- SrPdH2 (space group No. 166): PBEsol hole mass (harmonic mean over directions) 0.296 m_e, shear modulus (Hill average) 11.92 GPa, Young's modulus (Hill average) 32.49 GPa, elastic constant C11 64.68 GPa, elastic constant C12 29.85 GPa
- Cu2TlAlS4 (space group No. 121): PET-OMAD-S (machine-learned potential) energy of formation -0.54 eV/atom